Simulation summary

an O vacancy holding one H in amorphous In-Ga-Zn oxide (In:Ga:Zn = 10:1:1), mean over sites | HISS (remark: a learned potential made the glass; not checked against measurements) | energy change per H on filling the vacancy from H2 gas (negative if energy is released), charge state 0 when empty and +1 when filled, EF = EC -0.46 eV | energy change per H on filling the vacancy from H2 gas (negative if energy is released), charge state +2 when empty and +1 when filled, EF = EC -0.51 eV
H_O (one H on an O site) in amorphous In-Ga-Zn oxide with In:Ga:Zn = 1:2:1, site average | DD-PBE0 (remark: a learned potential made the glass; not checked against measurements) | energy change per H on filling the vacancy from H2 gas (negative if energy is released), charge state 0 when empty and +1 when filled, EF = EC 0.12 eV | energy change per H on filling the vacancy from H2 gas (negative if energy is released), charge state +2 when empty and +1 when filled, EF = EC -1.20 eV
O vacancy holding two H in amorphous Ga2O3, site average | HISS (remark: a learned potential made the glass; not checked against measurements) | energy change per H on filling the vacancy from H2 gas (negative if energy is released), charge state 0 when empty and 0 when filled, EF = EC 0.20 eV | energy change per H on filling the vacancy from H2 gas (negative if energy is released), charge state +2 when empty and 0 when filled, EF = EC -1.12 eV
H_O (one H on an O site) in amorphous In-Ga-Zn oxide with In:Ga:Zn = 4:1:1, site average | DFT-HSE06 (remark: a learned potential made the glass; not checked against measurements) | energy change per H on filling the vacancy from H2 gas (negative if energy is released), charge state 0 when empty and +1 when filled, EF = EC -0.60 eV | energy change per H on filling the vacancy from H2 gas (negative if energy is released), charge state +2 when empty and +1 when filled, EF = EC 0.11 eV